Computed values

## In₂NSb [P3m1, No. 156]
r²SCAN results
average volume per atom: 24 Å³/atom

## Au₃NbLi₄O₈ [C2/m, No. 12]
GGA-PBEsol results
average volume per atom: 11 Å³/atom

## ZrHfCaSrO₆ [F-43m, No. 216], under an applied pressure of 6 GPa
GGA-PBEsol results
average volume per atom: 13 Å³/atom

## AlB₂N₃ [Fmm2, No. 42]
LDA results
average volume per atom: 10 Å³/atom

## SnHf₄O₁₀ [C2/m, No. 12]
MACE-MPA-0 (machine-learned potential) results
average volume per atom: 11 Å³/atom

## Ga₅VTi [Pmc2₁, No. 26], +1% isotropic strain within the (010) plane
PET-OMAD-S (machine-learned potential) results
average volume per atom: 16 Å³/atom

## Ba2Mn2Sb3Bi [I4mm], +1.5% biaxial strain in the (001) plane
GGA-PBE results
average volume per atom: 32 Å³/atom

## nickel monohydride (NiH) [Fm-3m, No. 225]
PET-OMat-S (machine-learned potential) results
average volume per atom: 6 Å³/atom

## Sn₄Ge₂Se₃Te₃ [P2/m, No. 10]
GGA-PBEsol results
average volume per atom: 27 Å³/atom

## magnesium silicon nitride (MgSiN₂) [P3m1, No. 156]
PET-OMAD-S (machine-learned potential) results
average volume per atom: 11 Å³/atom

## CoPdSe₂ [R-3m, No. 166], +1.2% isotropic strain within the (0001) plane
GGA-PBEsol results
average volume per atom: 18 Å³/atom

## Nb₄Pb₃Ca₃S₁₆ [C2/m, No. 12]
GGA-PBEsol results
average volume per atom: 26 Å³/atom